Calculated properties

Compound, Space group, Case, Functional, Remark, Result
rearranged NH₂/NH-functionalized a-Si₃N₄ surface, -, "one impact of a neutral 35 eV Ar atom, impact along the surface normal, aimed at 0.1 Å from the centre of the broadest gap between the top-lying atoms, b = 1.87 Å relative to H 2.1 Å below the top and b = 0.54 Å relative to N 3.1 Å below the top, slab at 0 K, depths from the host's highest atom, sign negative above it", r2SCAN molecular dynamics, "the total energy wasn't well conserved; one trajectory, not a mean; a learned potential made the glass", ΔPE at 293.9 fs 11.08 eV; ΔPE at 349.9 fs 9.33 eV
gaseous CuBr, -, name: copper monobromide, binary-encounter-Bethe (BEB) theory on G0W0 levels//ωB97X-D3(BJ), not checked against measurements, total electron-impact ionization cross section at the peak 7.63 Å²; electron energy at the ionization cross section maximum 92 eV
amorphous oxide of In and Ga in the atomic ratio 1:2, -, "Ga atom (bonded to 4 O; 3.09 Å from the defect) at an O vacancy holding one H (charge -1; as H on metal; the missing O was bonded to 3 Ga; nearest metals Ga at 1.6 Å, In at 2.2 Å, Ga at 2.3 Å, Ga at 2.9 Å and Ga at 3.4 Å)", HSE06 on r2SCAN geometries, "such values missed their lab check; a learned potential made the glass; metals trap two of the electrons, and in HSE06 such forms are almost never as stable as charge +1", gallium-71 quadrupolar coupling C_Q 22.1 MHz
subsurface interstitial F under the Al-terminated NiAl(100) surface, -, "the most weakly bound atom of an adsorbed layer of 10.6 F atoms/nm² (7 per cell), with the others left on the surface, most stable site 2.15 to 4.3 Å deep", RPBE on rescaled rev-vdW-DF2 geometries, "the same calculation in rev-vdW-DF2 missed its lab check on pure metals; reference state: metastable, as a structure with a displaced host atom lies lower", energy with respect to surface-adsorbed F 4.33 eV
HfO2, Pca21, Fe on Hf's site, DFT-r2SCAN, this charge state isn't settled, QTAIM charge of the Fe atom with the defect in the +3 charge state 1.90 e; QTAIM charge of the Fe atom with the defect in the +1 charge state 1.96 e; QTAIM charge of the Fe atom with the defect in the 0 charge state 1.91 e; QTAIM charge of the Fe atom with the defect in the -1 charge state 1.88 e; QTAIM charge of the Fe atom with the defect in the -2 charge state 1.47 e; QTAIM charge of the Fe atom with the defect in the -3 charge state 1.01 e
amorphous oxide of In and Ga in the atomic ratio 1:1, -, "In atom (bonded to 5 O; to 6 O without the defect; 1.89 Å from the defect) at an O vacancy (charge 0; the missing O was bonded to 2 In and 2 Ga; nearest metals Ga at 1.3 Å, In at 1.9 Å, In at 2.2 Å, Ga at 2.6 Å and Ga at 3.6 Å)", HSE06 on r2SCAN geometries, "such values missed their lab check, which had only other elements; a learned potential made the glass", C_Q(¹¹⁵In) 237 MHz
magnesium oxide, No. 225, "fluorine–vacancy defect pair (F_O–V_Mg), charge 0, spin 1/2, about C4v symmetry, nucleus: O with 5 Mg at 2.01 to 2.06 Å, 3.06 Å from the atom with the most spin, mean of 4 alike", DFT-HSE06, "HSE06, which gave the structure, may spread the hole too far", a_iso(¹⁷O) -2.65 MHz; ¹⁷O anisotropic HFCC A_aniso (A∥ = A_iso + 2A_aniso) -4.61 MHz; e²qQ/h for ¹⁷O 1.03 MHz; electric field gradient asymmetry parameter 0.69; net spin within the atom's Voronoi cell 0.026 electrons; s-orbital spin population in the atom's PAW sphere 0.001 electrons
SiO₂ on strained Si₀.₇₅Ge₀.₂₅(001) lattice-matched in plane to Si, -, "Si atom (bonded to 1 H at 1.48 Å, 2 O at 1.63 to 1.64 Å and 1 Si at 2.36 Å; bonded to the added H; 0.1 Å into the Si0.75Ge0.25 from the interface) at interstitial H (charge 0; spin moment 1 μB; 0.9 Å into the amorphous SiO2 from the interface) in a stack", PBEsol ΔSCF on HSE06 geometries, atoms' shifts narrowly missed their lab check; one small model of the interface; the alloy is an ordered stand-in; the mean of any spin-split line; the frozen core made Si's shifts 12% too large in test molecules, Si 2p BE shift vs. the same atom without the defect 0.11 eV
"clean, distorted cubic TaN(100) surface", -, "intact adsorbed trisilylamine, adsorbed at a surface density of 0.65 × 10¹⁴ per cm²", r2SCAN on r2SCAN+rVV10 geometries, "the thin slab distorts; the surface is metastable, as it has a lower form; at best metastable, as a reacted form is lower; a bond of the surface opens", WF after adsorption 3.47 eV
4H-silicon carbide, No. 186, "magnesium–fluorine defect pair (Mg_Si–Fᵢ), Si(h) site, total magnetization 1 μ_B (q = -2) and 0 μ_B (q = -3)", DD-r2SCAN, "one charge is never the lowest (negative U); the pair isn't bound at some charges; such barriers missed their lab check, and real ones can be far lower", "classical barrier to electron trapping by the defect in charge state -2, from configuration-coordinate curves 0.06 eV; Marcus barrier for electron capture in charge state -2 0.10 eV; Marcus barrier for hole capture in charge state -3 0.94 eV"
bulk solid La₂O₃, P-3m1, etch reaction 1/2 La2O3(s) + 3 Htfac(g) → La(tfac)3(g) + 1.5 H2O(g) (tfac = trifluoroacetylacetonate), RPBE//r2SCAN+rVV10, only r2SCAN+rVV10 has a lab check's verdict, overall reaction energy per removed atom -1.12 eV
wurtzite gallium nitride, No. 186, "iridium dopant on a gallium site (Ir_Ga), charge -1, spin 3/2, about C3v symmetry, nucleus: Ga with 4 N at 1.93 to 1.95 Å, 6.38 Å from the atom with the most spin, mean of 6 alike", DD-PBE0 on HSE06 geometries, -, net spin within the atom's Voronoi cell 0.001 electrons
amorphous In-Ga-Zn oxide (In:Ga:Zn = 10:1:1), -, "In atom (bonded to 6 O; 2.82 Å from the defect) at interstitial H (charge -1; as a hydroxyl; nearest metals In at 2.6 Å, In at 2.6 Å, In at 2.8 Å, In at 2.9 Å and Zn at 2.9 Å)", HSE06 on r2SCAN geometries, "such values missed their lab check, which had only other elements; a learned potential made the glass; metals trap two of the electrons, and in HSE06 such forms are almost never as stable as charge +1; includes a lasting rearrangement of the glass; the sign means little, as η is near 1", C_Q(¹¹⁵In) -119 MHz
reaction of [NbO(C₂O₄)(OH)(H₂O)₂] with C₂H₂O₄ in water to give [NbO(C₂HO₄)(C₂O₄)(H₂O)₂] and H₂O, -, "ligand, in any protonation state: oxalate", PBE0-D3(BJ)/SMD//B3LYP-D4 with 12 explicit outer waters, "not checked against measurements, and ωB97M-V/SMD's mean absolute error on binding constants is 2.5 log units", log10(Keq) at T = 25 °C -0.6
reaction Ni(CH2CHCH2)(Cp)* → Ni(cyclo[CCHCHCHCH])(CH2CHCH2)* + H* on Ni/Si-terminated NiSi(010) (axes b < a < c), -, -, harmonic transition-state theory on optB88-vdW//rev-vdW-DF2, "the same calculation in rev-vdW-DF2 missed its lab check on barriers; the barrier may be far too high, as the path may not begin at the reactant's lowest pose", log10 k_fwd (s⁻¹) at 200 °C 1.8; log10 k_fwd (s⁻¹) at 300 °C 3.8; log10 k_fwd (s⁻¹) at 400 °C 5.3; log10 of the reactive sticking coefficient at 300 °C 0.0
BN, F-43m, "Cr on B's site, charge -1, spin 2, about Cs symmetry, nucleus: B with 4 N at 1.50 to 1.59 Å, 2.59 Å from the atom with the most spin", DD-PBE0 on HSE06 geometries, "the sign means little, as η is near 1", ¹¹B quadrupolar coupling constant CQ -0.56 MHz